- monoclinic AuGeAs (No. 5), vacant germanium site (Va<sub>Ge</sub>): r2SCAN with HSE06 band edges (remark: further charges may be stable) unpaired-spin count for q = 0 0.00, unpaired-spin count for q = -1 1
- 2H-WSe2 (P63/mmc), Ga on W's site: r2SCAN+rVV10 with HSE06 band edges (remark: further charges may be stable) unpaired-spin count for q = 0 1